First-principles data

the gas-phase oxidative addition Rh(hfac)(CO) + N2H4 → Rh(hfac)(NH2)2(CO), hfac: hexafluoroacetylacetonate | ωB97X-D3(BJ) | Hirshfeld charge on the Rh in the first reactant: 0.31 e | N-N distance (reacting bond in the second reactant): 1.42 Å | N-N Mayer bond order (reacting bond in the second reactant): 1.08 | Hirshfeld charge on the N at the reaction site in the second reactant: -0.23 e
vapor-phase conversion of RhH(CO)3 into RhH2(SH)(CO)3 via H2S oxidative addition | ωB97X-D3(BJ) | Hirshfeld charge on the Rh in the first reactant: 0.07 e | S-H distance (reacting bond in the second reactant): 1.34 Å | S-H Mayer bond order (reacting bond in the second reactant): 0.99 | Hirshfeld charge on the S in the second reactant: -0.13 e